Mg2SeTe (P4/mmm) was studied in r2SCAN meta-GGA, where its volume equals 23.5 Å³ per atom.